First-principles data

When a surface W atom (bonded to 10 W, and to Cl of the adsorbate; level with the adsorbate-free surface's top heavy atom; one of 5 alike) beside reacted Si2Cl6 (split into ClSi (on W), Cl2Si (on W) and 3 × Cl (on W)) on adsorbate-free W(110) (adsorbed at a surface density of 0.88 × 10¹⁴ per cm²) is calculated with RPBE ΔSCF on r2SCAN+rVV10 geometries (remark: its lab check passed, but had no case like this; other products may be lower), the binding energy of the W 4f7/2 photoemission line (zero at the Fermi level, calibrated using one measured line) is 31.22 eV and the XPS chemical shift of W 4f7/2 from the substrate component is -0.17 eV.